r2SCAN+rVV10 run on V5O4(PO4)2 (P-1) finished: net spin moment = 0.00 μB per atom
r2SCAN+rVV10 run on ordered TlI0.5Br0.5 (P4/mmm, #123) finished: formation energy from the elements = -0.79 eV atom⁻¹
r2SCAN+rVV10 run on KAs2Te (Pnma) finished: net spin moment = 0.00 μB per atom
r2SCAN+rVV10 run on Be2Al2Se5 (P21, #4) finished: ρ = 4.07 g/cm3, signed distance to the hull of all other phases (positive above) = 19 meV/atom, cohesive energy = 4.16 eV atom⁻¹